According to DFT (r2SCAN), an O atom (bonded to 3 In and 1 Zn; 3.29 Å from the defect) at interstitial H (charge +1; as a hydroxyl; nearest metals Zn at 2.6 Å, Ga at 2.6 Å, Zn at 2.7 Å, In at 2.8 Å and In at 3.2 Å) in amorphous InGaZnO₄ quenched at 3 K/ps (remark: such values missed their lab check; a learned potential made the glass; includes a lasting rearrangement of the glass) has a ¹⁷O quadrupolar coupling constant C_Q of 2.16 MHz and an asymmetry ηQ of the quadrupole coupling tensor of 0.64.